DFT results

1. V₂GdO₄ in C2: r2SCAN+U K0 174 GPa
2. Nb₅HfC₄ in C2/m: DFT-r2SCAN K0 234 GPa
3. CuNi₂B₂ in P4/mbm: DFT-r2SCAN K0 258 GPa
4. Rb2W2O3(O2)4·3H2O in P-1: DFT-r2SCAN K0 24 GPa
5. Zr4RhGa in I422: DFT-r2SCAN K0 126 GPa
6. La₄N₂Se₃ in C2/m: r2SCAN+rVV10 K0 51 GPa
7. ZnPtF6 in P-31c: DFT-r2SCAN K0 52 GPa
8. Hg₃TeS₂ in Cc: r2SCAN+rVV10 K0 54 GPa
9. Ta₁₀SeS₃ in P4mm: r2SCAN+rVV10 K0 107 GPa
10. Nb4AlB in P4/mcc: DFT-r2SCAN K0 189 GPa
11. Zr₃Ge₂ in P4/mbm: DFT-r2SCAN K0 131 GPa
12. NaEr(PO4)F in C2/m: DFT-r2SCAN K0 122 GPa